compound, system, functional, remark, O–H bond distance in the adsorbate [angstrom]
CH3CHOH(ads) on PhEt/Mo(110) (PhEt coverage 1.7 nm⁻²), "1.75 nm² cell, PhEt: ethylbenzene", rev-vdW-DF2, the search may have missed a lower arrangement of the layer, 0.98